DFT results

Within HISS, Ge2 Si1 Ti3 W3 in #189 is found to have an elastic constant C33 of 324.5 GPa, an elastic constant C44 of 104.9 GPa, a highest zone-centre vibration of the computed cell of 488.0 cm⁻¹, a Poisson's ratio (Hill average) of 0.299, a longitudinal speed of sound in a polycrystal of 5.752 km/s and a transverse speed of sound in a polycrystal of 3.079 km/s.
GaAl4N5 in Imm2 (+0.5% uniaxial strain along [100]) was studied in PET-OMAD-S (machine-learned potential), where its volume equals 10.7 Å³ per atom.